Q: What does r2SCAN meta-GGA give for Al2GaPdIr2Zr3 [#38]?
A: The atomic volume is 17.3 Å³ per atom.